First-principles data

compound; case; method; lattice constant a [Å]; lattice constant b [Å]; mean distance to the nearest neighbour [Å]; height between the outermost atoms [Å]
VW; (100) film, about 8 Å thick; DFT-PBEsol; 4.250; 4.401; 2.550; 5.871